DFT (PBE) run on L21 AlMnCo2 finished: volume per atom = 11.6 Å³ per atom
r2SCAN meta-GGA run on FeMnLaO6 in P312, No. 149 finished: enthalpy of formation = -2.29 eV atom⁻¹
r2SCAN meta-GGA run on NiMn2Te in Cmme, No. 67 finished: magnetic moment per atom = 0.00 μB per atom
PBEsol+DMFT at 600 K run on GaMn2NaO4 in I-42m, No. 121, double counting: following, kelvin: 600 finished: relative DMFT spectral weight of the magnetic ions at the poorer gap edge (taken as 0 for no gap or a gap set by a wide band) = 0.0 %